Computed values

formula & system & theory & remark & result \\
\hline
aqueous species Cu(C₃H₄N₂)₃(H₂O)₂²⁺ & square pyramidal, doublet, ligand bound by 3 ring N, protonated at ring N ×3; ligand, in any protonation state: imidazole & B3LYP-D4/C-PCM with no outer waters & - & shortest bond length from Cu to the ligand's ring N 1.986 Å; longest bond length from Cu to the ligand's ring N 2.004 Å; shortest Cu–OH2 bond length 2.097 Å; longest Cu–water bond distance 2.324 Å \\
aqueous conversion of [Ce(CO3)(H2O)7]⁺ (capped square antiprismatic, doublet, ligand bound by 2 O) to [Ce(HCO3)(OH)(H2O)5]⁺ (capped trigonal prismatic, doublet, ligand bound by 1 O, protonated at O) & balanced by liquid water; ligand, in any protonation state: carbonate & r²SCAN-D4/SMD//B3LYP-D4 with no outer waters & not checked against measurements; Ce's f orbital was held fixed, which can move it by several kJ/mol & standard ΔG at 25 °C 23.5 kJ mol⁻¹ \\
hydroxylated monoclinic HfO₂(1̄11) surface (2.3 terminal OH/nm², 2.3 bridging OH/nm²) & Cl atom (bonded to Ge; accepting an H bond from O; one of 3 alike) of intact adsorbed GeCl4, areal coverage of 0.76 per square nanometer & HSE06 ΔSCF on r²SCAN+rVV10 geometries & not checked against measurements; at best metastable, as a reacted form is lower & Cl 2p3/2 BE shift (reference: Cl attached to Ge in GeCl₄ vapor) -2.98 eV \\
bare Nb(110) & reaction NH3 → NH2* + H* (dissociative adsorption), 1.23 nm² cell & r²SCAN+rVV10 & - & transition-state Bader charge of the reacting Nb atom 0.03 e; transition-state Bader charge of the reacting N atom -1.26 e; transition-state Bader charge of the reacting H atom -0.01 e \\